{"compound": "Y2GaSbO7", "space_group": "Imma", "method": "r²SCAN", "stiffness matrix element C11 [GPa]": 334, "stiffness matrix element C12 [GPa]": 134, "stiffness matrix element C13 [GPa]": 123, "stiffness matrix element C22 [GPa]": 329, "stiffness matrix element C23 [GPa]": 104, "stiffness matrix element C33 [GPa]": 342}
{"compound": "ErCoC₂", "space_group": "No. 38", "method": "r²SCAN", "stiffness matrix element C44 [GPa]": 153, "stiffness matrix element C55 [GPa]": 90.1, "stiffness matrix element C66 [GPa]": 90.4}
{"compound": "U₄Tc₇Si₆", "space_group": "No. 229", "method": "r²SCAN", "stiffness matrix element C11 [GPa]": 321, "stiffness matrix element C12 [GPa]": 114, "stiffness matrix element C44 [GPa]": 102}
{"compound": "Ca₂Pd₈As", "space_group": "No. 38", "method": "r²SCAN", "stiffness matrix element C44 [GPa]": 36.1, "stiffness matrix element C55 [GPa]": 44.2, "stiffness matrix element C66 [GPa]": 29.4}